First-principles data

BEEF-vdW gives neutral antisite scandium on the strontium sublattice (site 1 of 2) in Sr<sub>3</sub>ScTa<sub>2</sub>O<sub>9</sub> [#164] (30-atom supercell, elemental reference states) (remark: doubtful: it includes the strain energy of another functional's geometry) a formation energy E<sub>f</sub> of 3.11 eV.
AM05 gives neutral antisite zinc on the silver sublattice (site 2 of 3) in SrAg<sub>6</sub>Zn<sub>6</sub> [#12] (26-atom supercell, elemental reference states) (remark: doubtful: it includes the strain energy of another functional's geometry) a formation energy E<sub>f</sub> of 0.14 eV.
BEEF-vdW predicts that neutral antisite silver on the scandium sublattice in Sc<sub>2</sub>NiAg [#123] (32-atom supercell, elemental reference states) (remark: doubtful: it includes the strain energy of another functional's geometry) has a formation energy E<sub>f</sub> of 0.40 eV.
DFT-PBEsol predicts that a neutral hydrogen interstitial defect in La<sub>2</sub>Pd<sub>3</sub>AlSi<sub>4</sub> [#115] (40-atom supercell, elemental reference states) has a formation energy E<sub>f</sub> of 0.32 eV.
r2SCAN+SOC predicts that a neutral Al-on-Sn antisite in Sc6AlSn [P4/mmm] (32-atom cell, from the pure elements) (remark: doubtful: it includes the strain energy of another functional's geometry) has a formation energy E<sub>f</sub> of 0.72 eV.
MACE-MPA-0 (machine-learned potential) gives the neutral nickel vacancy (next to 3 Co and 9 Ni) in CoNi<sub>4</sub> [#166] (35-atom supercell, Co-rich conditions) a formation energy E<sub>f</sub> of 1.65 eV.
vdW-DF predicts that a neutral Cl vacancy in K2PdF3Cl [Amm2] (28-atom cell, from the pure elements) (remark: doubtful: it includes the strain energy of another functional's geometry) has a formation energy E<sub>f</sub> of 2.50 eV.
mBEEF gives a neutral argon interstitial defect in Mg<sub>12</sub>AuIn<sub>3</sub> [#123] (32-atom supercell, elemental reference states) (remark: doubtful: it includes the strain energy of another functional's geometry) a formation energy E<sub>f</sub> of 5.18 eV.